DFT results

diamond-cubic Ge (Fd-3m, no. 227), vacancy–phosphorus defect pair (V_Ge–P_Ge), expt. lattice, Q = -1 by r²SCAN (remark: such values missed their lab check; the ground state's spin is unsure; one k-point can split like atoms by about 0.3 eV) => Ge 2p EB(defective) − EB(pristine), initial state only, 2-atom average for the highest-valued of 3 kinds of site at 4.1 Å from the defect centre -0.15 eV, Ge 2p binding energy shift relative to defect-free bulk in the initial-state approximation (single atom 4.9 Å from the defect centre) -0.48 eV, Ge 2p binding energy shift relative to defect-free bulk in the initial-state approximation (single atom 5.0 Å from the defect centre) -0.32 eV, initial-state Ge 2p core-level binding-energy shift relative to the perfect crystal, averaged over 2 atoms 5.7 Å from the defect center -0.32 eV, Ge 2p binding energy shift relative to defect-free bulk in the initial-state approximation (single atom 5.8 Å from the defect centre) -0.33 eV